Simulation summary

[binary-encounter-Bethe (BEB) theory on Hartree-Fock orbitals with an ωB97M-V threshold] gaseous Zr(SiH3)Cl3, name: trichloro(silyl)zirconium (remark: not checked against measurements; Hartree-Fock's electronic state may differ from DFT's): total EI cross section (10 eV) = 0.0636 Å², total EI cross section (12 eV) = 0.449 Å², total EI cross section (15 eV) = 2.05 Å², total EI cross section (20 eV) = 6.51 Å², total EI cross section (30 eV) = 12.2 Å², total EI cross section (50 eV) = 16.3 Å²